Task: estimate the PBE+D3(BJ) result for Bi2Te3 (space group R-3m) (+0.75% biaxial strain in the (0001) plane) (remark: doubtful: the gap is so narrow that the bands may be inverted).
Answer: conduction-band effective mass 0.08 m0
Experiment gives unstrained Bi2Te3 (tetradymite, R-3m) an electron mass of 0.58 m_e (density-of-states).

Task: estimate the GW (G0W0@PBE) result for Tl3AsS3 (space group R3m) (+2% biaxial strain in the (11-20) plane).
Answer: calculated band-gap energy 1.46 eV

Q: What does MACE-MPA-0 (machine-learned potential) give for GeSb2Te4 (space group I-4m2)?
A: The cell volume per atom is 32.1 Å^3/atom.

Q: What does PBE+D3(BJ) give for In₂SeS (space group P6̄m2) (at 1.5 GPa)?
A: The relative change in volume ΔV/V_0 is -4.487 %.

Q: What does DFT (PBE) give for hafnium zirconium oxide (HfZrO₄) (space group P4̄m2) (remark: doubtful)?
A: The ε_s is 137.9.
Measurements on Hf0.5Zr0.5O2 (alloy, mixed orthorhombic/tetragonal) find a static permittivity of 61 (298 K, 10 nm ALD film, oxygen-deficient (0.1 s ozone dose), 1 kHz, zero bias, small-signal capacitance).

Q: What does DFT-LDA give for CoAl2 (space group P-3m1)?
A: The density of states N(E) averaged over approximately E_F ± 0.2 eV is 0.582 states/eV per atom, the spin polarization near the Fermi level is -3.78 % and the largest local magnetic moment (spin contribution) is 0.440 Bohr magnetons.

Task: estimate the DFT (PBEsol) result for SnGeSe2 (space group R-3m) (remark: doubtful: it includes the strain energy of another functional's geometry).
Answer: ΔH_f -0.32 eV atom⁻¹

Task: estimate the rSCAN result for Cu2PdSn (space group Fm-3m) (remark: doubtful: it includes the strain energy of another functional's geometry).
Answer: ΔH_f -0.12 eV atom⁻¹

Task: estimate the MS2 result for ZrTaGe2 (space group Pmm2) (at 2.5 GPa).
Answer: cell volume per atom 17.4 Å^3/atom

Task: estimate the DFT (PBE) result for WGeSi (space group I4mm) ((001)-plane biaxial strain: +2%).
Answer: cell volume per atom 15.0 Å^3/atom

Task: estimate the hybrid DFT (HSE06) result for barium strontium ruthenium oxide (BaSrRu₂O₆) (space group Fm3̄m).
Answer: calculated band-gap energy 0.00 eV

Q: What does MS2 give for phenacite-type Ge₃N₄?
A: The conduction-band effective mass is 0.23 m0.

Q: What does WC give for magnesium copper oxide (MgCuO₂) (space group P6̄m2) (remark: doubtful)?
A: The largest local magnetic moment (spin contribution) is 0.217 Bohr magnetons.

Task: estimate the MACE-MPA-0 (machine-learned potential) result for an atomically thin sheet of zinc tin oxide (ZnSnO₂).
Answer: ΔH_f -1.25 eV atom⁻¹

Q: What does DFT (PBE) give for Ag2AuBi (space group F-43m)?
A: The calculated density is 12.16 g cm⁻³, the average nearest-neighbor distance is 3.021 angstrom, the cell length a is 6.977 angstrom and the mean distance between the silver site and the 8 closest atoms is 3.021 angstrom.

Q: What does DFT-LDA give for VGaCGe (space group P3m1) (at 3 GPa) (remark: doubtful)?
A: The largest local magnetic moment (spin contribution) is 0.789 Bohr magnetons.

Q: What does PET-OMAD-S (machine-learned potential) give for Cd₄MgSe₂Te₃ (space group I4̄m2) (+1.5% [110] uniaxial strain)?
A: The cell volume per atom is 31.3 Å^3/atom.

Task: estimate the PET-OMat-S (machine-learned potential) result for YTiO3 (space group Pm-3m).
Answer: Voigt–Reuss–Hill shear modulus 45.13 GPa, isotropic Young's modulus in the Voigt–Reuss–Hill (VRH) scheme 124.9 GPa, elastic constant C11 332.3 GPa, elastic constant C12 102.6 GPa, elastic constant C44 21.27 GPa and Poisson's ratio (Voigt–Reuss–Hill average) 0.384

Q: What does DFT (PBE) give for HfSiC2 (space group R3m) (remark: doubtful)?
A: The harmonic mean of the directional hole effective masses is 1.318 m0.

Q: What does rSCAN give for Ge₃As₄ (space group I4̄3d) (remark: doubtful: it includes the strain energy of another functional's geometry)?
A: The ΔH_f is 0.17 eV atom⁻¹.

Q: What does PET-OMAD-S (machine-learned potential) give for Zn₂Cd₂S₃Se (space group P3m1) ((0001)-plane biaxial strain: +1.5%)?
A: The cell volume per atom is 23.1 Å^3/atom.

Q: What does DFT (PBE) give for T′-Pr2CuO4 (space group I4/mmm) (+1% biaxial strain in the (001) plane)?
A: The cell length a is 4.010 angstrom, the lattice parameter c is 11.86 angstrom, the calculated density is 7.128 g cm⁻³, the average nearest-neighbor distance is 2.204 angstrom, the shortest Cu–neighbor distance in the first coordination shell is 2.005 angstrom and the distance from copper to the furthest atom in its first coordination sphere is 2.005 angstrom.
When unstrained Pr2CuO4 (T', I4/mmm) is measured, a = 3.948 Å (single crystal).

Q: What does PET-OMat-S (machine-learned potential) give for GeSi₂ (space group Cm) ((001)-plane biaxial strain: -0.75%)?
A: The cell volume per atom is 21.2 Å^3/atom.

Q: What does PET-MAD-S 1.6 (machine-learned potential) give for SnSi₃C₄ (space group P4̄3m) (-1% [111] uniaxial strain)?
A: The ΔE vs. the undeformed cell is 1.677 meV atom⁻¹ and the uniaxial stress (tension positive) is -4.595 GPa.